[RPBE] V3Nb2ZrN6 [P3m1], uniaxially strained by +1% along [0001]: mean atomic volume = 10.2 Å^3/atom
[rigid-ion Morse (force field)] ordered Mg0.875Zn0.125O [Cmmm], uniaxially strained by -2.25% along [100]: mean atomic volume = 9.4 Å^3/atom